According to r2SCAN+rVV10, wurtzite MgTe in P63mc (+1% uniaxial strain along [1-100]) has an electron band mass of 0.19 mₑ.
According to DFT (LDA), Hf<sub>3</sub>O<sub>8</sub>Zr in I-42m has an electron band mass of 0.79 mₑ.
At the DFT-PBEsol level, SSe<sub>3</sub>SnZr in P3m1 (-1.2% biaxial strain in the (0001) plane) shows an electron band mass of 0.41 mₑ.
According to DFT (r2SCAN), Al<sub>2</sub>In<sub>3</sub>N<sub>7</sub>Sc<sub>2</sub> in R3m (+1.5% uniaxial strain along [0001]) has an electron band mass of 0.57 mₑ.
According to PBE+D3(BJ), AlB<sub>4</sub>Ga<sub>3</sub>N<sub>4</sub>P<sub>4</sub> in P-6m2 (+3% biaxial strain in the (0001) plane, other dimensions held) (remark: doubtful: the gap is so narrow that the bands may be inverted) has an electron band mass of 0.12 mₑ.
At the BLYP level, AlN<sub>3</sub>ScY in Imm2 (at 12 GPa) (remark: doubtful) shows an electron band mass of 0.32 mₑ.
According to DFT (r2SCAN), alpha-aluminum trifluoride in R-3c (on the lattice of GaF3) has an electron band mass of 0.55 mₑ.
At the DFT-PBEsol level, Cd<sub>4</sub>Mg<sub>2</sub>S<sub>3</sub>Se<sub>3</sub> in P3m1 (at 4 GPa) shows an electron band mass of 0.14 mₑ.